| Crystal | Symmetry | Case | Functional | Volume [Å³/atom] |
|---|---|---|---|---|
| HfTa2S2Se4 | P3m1 | +3% biaxial strain in the (0001) plane | r2SCAN+D3(BJ) | 24.0 |